Simulation summary

Q: What does r²SCAN give for Sr2Ag3Au3Ga8 (Immm) (remark: doubtful: it includes the strain energy of another functional's geometry)?
A: The mixing energy relative to SrAg3Ga4 and SrAu3Ga4 in the P4/mmm structure is -1.738 meV/atom.